Computed values

transition-state theory on RPBE//r2SCAN+rVV10 run on mono-Cl-terminated Si(111), one Cl per top-layer Si, etch step (*Si)2SiCl2 → the surface without it + SiCl2(g) (SiCl2 leaving; once the site has reacted with 1 HCl), 1.15 nm² cell (remark: r2SCAN+rVV10 missed its lab check on barriers; includes the strain of a crowded layer; the products lie above the transition state) finished: log10 of the barrier-crossing rate constant in s⁻¹ at 25 °C = -8.1, log10 of the barrier-crossing rate constant in s⁻¹ at 250 °C = 1.7, log10 of the barrier-crossing rate constant in s⁻¹ at 600 °C = 6.9
transition-state theory on HSE06-D3(BJ)//r2SCAN+rVV10 run on amorphous SiO2 with 4.1 × 10¹⁴ OH groups/cm², reaction O-H* + InMe3 → O-InMe2* + CH4 (first ligand exchange), 1.45 nm² cell (remark: r2SCAN+rVV10 missed its lab check on barriers; one patch of a glass that a learned potential made) finished: log_10 k(100 °C) for barrier crossing by the adsorbed reactant (k in s⁻¹) = 11.2, log_10 k(200 °C) for barrier crossing by the adsorbed reactant (k in s⁻¹) = 11.5, log_10 k(300 °C) for barrier crossing by the adsorbed reactant (k in s⁻¹) = 11.7, log_10 k(400 °C) for barrier crossing by the adsorbed reactant (k in s⁻¹) = 11.8
transition-state theory on RPBE//r2SCAN+rVV10 run on Si(001)-(2×1):Cl surface with SB steps of the rebonded type, bare only at the reaction site, reaction CH3* + H* → CH4(g) (recombinative desorption) at two neighbouring rebonded atoms at a step's foot (Ge-CH3 and Ge-H), 4.73 nm² cell (remark: r2SCAN+rVV10 missed its lab check on barriers; a state with two lone dangling bonds may have a lower, spin-polarized form) finished: log₁₀ of the first-order rate constant for barrier crossing at 400 °C, in s⁻¹ = -2.8, log₁₀ of the first-order rate constant for barrier crossing at 600 °C, in s⁻¹ = 0.9, log₁₀ of the first-order rate constant for barrier crossing at 800 °C, in s⁻¹ = 3.2, log₁₀ of the first-order rate constant for barrier crossing at 1000 °C, in s⁻¹ = 4.8